Computed values

Li8SiGeO8 (Amm2), +0.5% uniaxial strain along [010] by PET-MAD-S 1.6 (machine-learned potential) → volume per atom 9.2 Å^3/atom
NbPb2CGe2 (P3m1) by DFT-PBE → volume per atom 22.9 Å^3/atom